According to DFT (LDA), cinnabar-type HgSe (+3% biaxial strain in the (11-20) plane, other dimensions held) has a strain-induced change in total energy of 12.92 meV atom⁻¹ and a mean in-plane stress (negative in compression) of 2.574 GPa.
At the DFT-r2SCAN level, Ti4Zr4Bi3Sb in Amm2 shows a DOS within ~0.4 eV of EF of 0.976 states/eV per atom and a highest zone-center phonon frequency of the computed cell of 249.7 cm-1.
At the AM05 level, LiAgAl2Se4 in I-42m shows a calculated bandgap of 1.54 eV.
According to DFT-HSE06, RaNaSF in P4/nmm has a calculated bandgap of 3.95 eV.
According to DFT-PBEsol, PbHg4S3Se2 in C2/m (on the lattice of PbCd4S3Se2) has a DOS within ~0.2 eV of EF of 0.177 states/eV per atom.
According to DFT (LDA), CdB2 in P6/mmm has a DOS within ~0.4 eV of EF of 0.242 states/eV per atom.
According to MACE-MPA-0 (machine-learned potential), Ta6C3N in R3 (remark: without LO-TO splitting) has a highest phonon wavenumber at q = 0 (without LO–TO splitting) of 685 cm-1.
According to DFT-PBEsol, Mg4Hg3O7 in I4/mmm has a C33 of 133.4 GPa, a C44 of 14.74 GPa, a ν_VRH of 0.389, a polycrystalline longitudinal sound velocity of 4.441 km/s, an aggregate shear-wave velocity VS of 1.895 km/s and a θD from elastic constants of 279.0 K.